crystal, symmetry, case, functional, remark, result
V₂MoGe, Ama2, -, r2SCAN, -, density of states within about 0.2 eV of the Fermi energy 0.557 states/eV per atom
IrMn7, Fm-3m, +1% uniaxial strain along [001], MVS, "doubtful: the cells may be in different spin or electronic states, so their differences needn't come from the stated change", density of states within about 0.2 eV of the Fermi energy 1.384 states/eV per atom; degree of spin polarisation around E_F 16.23 %; maximum spin magnetic moment on a single atom 2.015 μ_B
Nb5Te2, I4/mmm, -1% biaxial strain in the (001) plane, r²SCAN+D3(BJ), -, density of states within about 0.2 eV of the Fermi energy 0.799 states/eV per atom; strain energy per atom 3.520 meV atom⁻¹; direction-averaged in-plane stress σ_ip (positive for tension) -2.403 GPa
Co₃Ni₄, R3, shear strain of +3% between the [11̄00] and [0001] directions, PBEsol, -, density of states within about 0.2 eV of the Fermi energy 1.130 states/eV per atom; degree of spin polarisation around E_F -71.39 %; maximum spin magnetic moment on a single atom 1.632 μ_B; strain energy per atom 3.104 meV atom⁻¹; tangential stress 3.176 GPa